Calculated properties

Mo(CO)6 adsorbed on a full inhibitor layer of octylphosphonic acid (bound by OctPO3H2 + OH* → PC8H18O3* + H2O; 4.1 per nm²) on amorphous SiO2 with 4.1 OH per nm² (1.45 nm² cell, gas at 10 Pa) was studied in transition-state theory on optB88-vdW//r²SCAN+rVV10 (remark: not checked against measurements; one patch of a glass that a learned potential made; the slab has a lower form; with estimated vibrations), where its log10(equilibrium coverage) of the molecularly adsorbed species at 250 °C, as a fraction of sites and with reactions neglected equals -6.7.
Within rev-vdW-DF2//r²SCAN+rVV10, the reaction O-[C2H6ClSi]* + Hf(NMe2)4 → O-Hf(NMe2)3* + [C2H6ClSi]NMe2 (Hf(NMe2)4 = tetrakis(dimethylamido)hafnium) at a full inhibitor layer of dichlorodimethylsilane (bound by SiMe2Cl2 + H* → SiC2H6Cl* + HCl; 3.3 per nm²) on amorphous HfO2 with 6.7 OH per nm² (1.19 nm² cell) (remark: not checked against measurements; one patch of a glass that a learned potential made) is found to have an adsorbed-product state energy with respect to the isolated reactants of 1.11 eV.
Within HSE06-D3(BJ)//r²SCAN+rVV10, the reaction Ge-H* + GeCl4 → Ge-Cl* + GeHCl3 on Si<sub>0.5</sub>Ge<sub>0.5</sub>(100)-(2×1) slab with one H adsorbed on each atom of the surface dimers (A = 1.22 nm² per cell) (remark: r2SCAN+rVV10 missed its lab check on barriers; a lower path may exist; one random arrangement of the alloy) is found to have an activation barrier from the adsorbed state of 1.20 eV and an energy of the transition state with respect to the separated reactants of 0.68 eV.
The reaction Hf(NMe2)4 → C8H23HfN4* + H* (by C-H scission; Hf(NMe2)4 = tetrakis(dimethylamido)hafnium) at a full inhibitor layer of 1,3-diisopropylimidazol-2-ylidene (bound by IiPr → C9H15N2* + ½ H2; 1.9 per nm²) on clean Ru(0001) (surface cell area 1.57 nm², p = 10 Pa) was studied in transition-state theory on rev-vdW-DF2//r²SCAN+rVV10 (remark: not checked against measurements; a product has no bond to the surface, and might desorb; with estimated vibrations), where its log10(k<sub>rev</sub>/s⁻¹) at 250 °C equals 6.6.
The reaction AlHMe2 → AlMe2* + H* (AlHMe2 = hydridodimethylaluminium) at a full inhibitor layer of aniline (bound by aniline → C6H6N* + ½ H2; 5.4 per nm²), less one molecule per cell, on clean Cu(111) (A = 1.48 nm² per cell) was studied in r²SCAN+rVV10 (remark: not checked against measurements), where its adsorbed-product state energy with respect to the isolated reactants equals -1.31 eV.
H2 adsorbed on a full inhibitor layer of benzotriazole (bound by benzotriazole → C6H4N3* + ½ H2; 5.0 per nm²) on clean (100) surface of TiN (A = 1.78 nm² per cell) was studied in r²SCAN+rVV10, where its difference in cell dipole moment, after minus before adsorption (positive if its positive end points outward) equals 0.01 e Å, its adsorption-induced work function change equals -0.02 eV, its ΔE<sub>ZPE</sub> of adsorption equals 0.14 eV and its entropy of adsorption in the harmonic approximation at 250 °C and 1 bar equals -108 J/(mol K).
Tetrakis(dimethylamido)hafnium adsorbed on a full inhibitor layer of bis(dimethylamino)dimethylsilane (bound by SiMe2(NMe2)2 + H* → SiC4H12N* + C2H7N; 2.0 per nm²), less one molecule per cell, on amorphous MoO<sub>3</sub> with 4.1 OH/nm² (model of the native oxide on Mo) (A = 1.46 nm² per cell) was studied in transition-state theory on optB88-vdW//r²SCAN+rVV10 (remark: not checked against measurements; its electronic state is in doubt; one patch of a glass that a learned potential made; with estimated vibrations), where its molecular desorption activation energy from the local Arrhenius slope at 250 °C equals 2.00 eV, its log10 of the first-order rate constant for molecular desorption in s⁻¹ at 150 °C equals -3.5, its log10 of the first-order rate constant for molecular desorption in s⁻¹ at 250 °C equals 1.1 and its log10 of the first-order rate constant for molecular desorption in s⁻¹ at 350 °C equals 4.2.
Within rev-vdW-DF2//r²SCAN+rVV10, the reaction N-H* + Y(MeCp)3 → N-Y(MeCp)2* + MeCpH (Y(MeCp)3 = tris(methylcyclopentadienyl)yttrium) on amorphous Si3N4 with 4.3 NH2 and 4.3 NH per nm² (1.16 nm² cell) (remark: r2SCAN+rVV10 missed its lab check on barriers; its edge-sharing tetrahedra may be unusually reactive; one patch of a glass that a learned potential made; the reference surface relaxed to a lower form; the slab has a lower form) is found to have an activation barrier from the adsorbed state of 1.16 eV and an energy of the transition state with respect to the separated reactants of -0.16 eV.
Within transition-state theory on rev-vdW-DF2//r²SCAN+rVV10 (no better than guessing on published processes), the initial uptake of tricarbonyl(1,3-cyclohexadiene)ruthenium with no inhibitor on bare Cu(111) versus methylated amorphous SiO2 (a model of SiOCH), with 2.8 Si-CH3 and 1.4 OH per nm² (precursor at 10 Pa) (remark: this method missed its lab check on sticking probabilities; first steps on ideal surfaces, not a film's selectivity; one patch of a glass that a learned potential made; the limits are for a further step that takes 1 s or no time; the slab may have a lower form; this approach missed its lab check on selectivity) is found to have a lower bound on the base-10 logarithm of the uptake rate on Cu(111) relative to SiOCH at 150 °C of 11.4, a lower bound on the base-10 logarithm of the uptake rate on Cu(111) relative to SiOCH at 250 °C of 7.3 and a lower bound on the base-10 logarithm of the uptake rate on Cu(111) relative to SiOCH at 350 °C of 4.5.
The reaction Ru(EtCp)(NC4H4) → Ru(NC4H4)* + EtCp* (Ru(EtCp)(NC4H4) = (ethylcyclopentadienyl)(pyrrolyl)ruthenium) on bare cubic TaN(100), distorted (1.54 nm² cell, gas at 10 Pa) was studied in transition-state theory on rev-vdW-DF2//r²SCAN+rVV10 (remark: this method missed its lab check on sticking probabilities; a higher saddle may lie on the way; a structure isn't fully relaxed; crowded by its periodic images; its electronic state is in doubt; the adsorbed molecule has a nearly broken bond; the ideal slab's distortion is peculiar to this cell; with estimated vibrations), where its log10[k(250 °C)/s⁻¹] for the adsorbed precursor state reacting equals -1.0.
Within r²SCAN+rVV10, MoO2Cl2 adsorbed on bare WC(0001) with W termination (A = 0.88 nm² per cell) (remark: not checked against measurements; a bond of the adsorbed molecule is much longer than in the gas; a lower, reacted state exists; a structure isn't fully relaxed) is found to have a molecular ΔE<sub>ads</sub> (negative for binding) of -4.42 eV.
Within optB88-vdW//r²SCAN+rVV10, the reaction [C4H7O]* + MoF6 → F* + [C4H7O]MoF5* at a full inhibitor layer of butanal (bound by butanal → C4H7O* + ½ H2; 5.9 per nm²), less one molecule per cell, on clean Mo(110) (A = 1.54 nm² per cell) (remark: not checked against measurements; from a constrained structure, not a true saddle; the adsorbed precursor is ionized, so this holds only at about one per cell) is found to have an activation barrier from the adsorbed state of 0.89 eV.
Within transition-state theory on rev-vdW-DF2//r²SCAN+rVV10, H2 adsorbed on disordered RuO2 layer on Ru(0001), with 3.8 OH per nm² (a model of ruthenium's native oxide), carrying the product of MoCl5 → MoCl4* + Cl* (surface cell area 1.57 nm², p = 10 Pa) (remark: not checked against measurements; a structure isn't fully relaxed; its electronic state is in doubt; one patch of a glass that a learned potential made; the precursor's own reaction is doubtful) is found to have a log10(equilibrium coverage) of the molecularly adsorbed species at 250 °C, as a fraction of sites and with reactions neglected of -7.7.
Within rev-vdW-DF2//r²SCAN+rVV10, the reaction Mo(NMe2)3* + H2 → MoH(NMe2)2* + HNMe2 (with further changes of bonds) on hydroxylated monoclinic ZrO2(-111), with 4.5 bridging OH per nm², carrying the product of O-H* + Mo(NMe2)4 → O-Mo(NMe2)3* + HNMe2 (A = 1.33 nm² per cell) (remark: not checked against measurements; a barrierless path may exist; a bond of the adsorbed molecule is much longer than in the gas; includes a rearrangement of the surface; the precursor's own reaction is doubtful) is found to have an activation barrier from the adsorbed state of 0.96 eV.
Within rev-vdW-DF2//r²SCAN+rVV10, (cyclopentadienyl)indium adsorbed on a full inhibitor layer of (dimethylamino)trimethylsilane (bound by SiMe3(NMe2) + H* → SiC3H9* + C2H7N; 2.7 per nm²), less one molecule per cell, on a-Al<sub>2</sub>O<sub>3</sub> slab with 7.2 surface OH per nm² (A = 1.11 nm² per cell) (remark: not checked against measurements; one patch of a glass that a learned potential made; the slab has a lower form) is found to have a molecular ΔE<sub>ads</sub> (negative for binding) of -0.76 eV.
The reaction Ru(EtCp)* + H2 → RuH* + EtCpH on amorphous TiO<sub>2</sub> with adsorbed O-Ru(EtCp)* (OH density 4.1 per nm²) from the reaction of Ru(EtCp)(NC4H4) with O-H* that releases pyrrole (C4H4NH) (A = 1.46 nm² per cell) was studied in r²SCAN+rVV10 (remark: not checked against measurements; one patch of a glass that a learned potential made), where its reaction energy from the separated reactants to the separated products equals 1.85 eV.